| Formula | Symmetry | System | Functional | Remark | Result | lab value |
|---|---|---|---|---|---|---|
| orthorhombic ZnGeN$_{2}$ | Pna2$_{1}$ | applied [001]–[010] shear of +4.5% | DFT (PBEsol) | - | hole eff. mass (directional harmonic avg.) 0.472 m_e; energy relative to the unstrained structure 6.277 meV/atom; shear stress 3.933 GPa | - |
| trigonal Cs$_{2}$Ni$_{2}$Ge$_{2}$O$_{7}$ | P$\bar{3}$1m | - | PBE+U | - | maximum local spin moment 1.810 Bohr magnetons | - |
| fcc Cu | - | +1.6% uniaxial strain parallel to [111] | revTPSS | - | average DOS within approximately ±0.2 eV of the Fermi level 0.295 states/eV per atom; Fermi velocity averaged over the Fermi surface 11.01 10⁵ m/s; energy relative to the unstrained structure 1.663 meV/atom; uniaxial tensile stress (negative in compression) 3.519 GPa | - |
| tetragonal TlNaCl$_{2}$ | P4/mmm | - | PET-OMat-S (machine-learned potential) | doubtful: the cell is unstable against strain in DFT | C11 51.03 GPa; C12 5.62 GPa; C13 10.89 GPa; C33 59.38 GPa; C44 -22.11 GPa | - |
| TiO$_{2}$(B) | C2/m | -0.75% isotropic strain within the (100) plane | GFN1-xTB (tight binding) | doubtful | hole eff. mass (directional harmonic avg.) 2.950 m_e | unstrained TiO2 (anatase, I41/amd): hole mass = 0.8 m_e |
| wurtzite GaP | P6$_{3}$mc | - | PET-MAD-S 1.6+D3(BJ) (machine-learned potential) | - | E$_{form}$ -0.51 eV atom⁻¹ | GaP (cubic, F-43m): formation enthalpy = -102.5 kJ/mol, or -0.5312 eV/atom (298 K) |
| orthorhombic Zr$_{4}$NbN$_{5}$ | Immm | - | PET-OMat-S (machine-learned potential) | - | lowest zone-center optical phonon frequency (negative if imaginary) 101.8 1/cm | - |
| Al3Ga2P5 | R3m | - | DFT (PBEsol) | - | mass density 3.067 g/cm^3; ⟨d$_{NN}$⟩ 2.361 Å; a-axis lattice constant 3.859 Å; c 47.26 Å; mean bond length between the Al site and its 4 nearest neighbours 2.365 Å | - |
| monoclinic InGa$_{5}$P$_{3}$As$_{3}$ | Pm | +2% uniaxial strain parallel to [001] | MS2 | - | calculated bandgap energy 0.99 eV | - |
| Ga2MnSi | Fm-3m | - | DFT (PBEsol) | not the ground state | average DOS within approximately ±0.2 eV of the Fermi level 0.830 states/eV per atom; Fermi velocity averaged over the Fermi surface 3.923 10⁵ m/s; spin polarization P close to the Fermi level -63.99 %; maximum local spin moment 3.223 Bohr magnetons | - |
| NbMoSe$_{3}$S | - | two-dimensional structure | DFT (PBE) | doubtful | electron work function 5.63 eV | - |
| rhombohedral Ti$_{4}$MoN$_{5}$ | R$\bar{3}$m | - | PET-OMAD-S (machine-learned potential) | without LO-TO splitting | top zone-centre optical mode 609 1/cm | - |
| 3C-SiC | F$\bar{4}$3m | +1% isotropic strain within the (111) plane | DFT (PBE) | - | a-axis lattice constant 4.404 Å; mass density 3.118 g/cm^3; ⟨d$_{NN}$⟩ 1.897 Å; minimum distance from C to its nearest neighbors 1.897 Å; maximum first-shell bond length around carbon 1.910 Å; (111) out-of-plane strain -0.194 % | unstrained SiC (3C, F-43m): a = 4.36 Å (300 K); unstrained SiC (β, F-43m): density = 3.22 g/cm³ (X-ray density) |
| InAlSb2 | P3m1 | +2.4% biaxial strain in the (0001) plane | SevenNet-0 (machine-learned potential) | - | lowest zone-center optical phonon frequency (negative if imaginary) 47.21 1/cm | - |
| siderite (FeCO$_{3}$) | R$\bar{3}$c | +1.5% uniaxial strain parallel to [1$\bar{1}$00] | DFT (r2SCAN) | - | mean transverse normal strain -0.560 % | - |
| tetragonal CaZrO$_{3}$ | P4mm | - | DFT (PBE) | doubtful: the cell is unstable against strain in DFT | C11 215.1 GPa; C12 53.87 GPa; C13 81.89 GPa; C33 79.31 GPa; C44 -31.10 GPa | - |